1. La4CoBiSb in Amm2, no. 38: vdW-DF-cx E_form -0.65 eV atom⁻¹
2. Au3Te6BrCl2 in P1, no. 1: BEEF-vdW E_form -0.28 eV atom⁻¹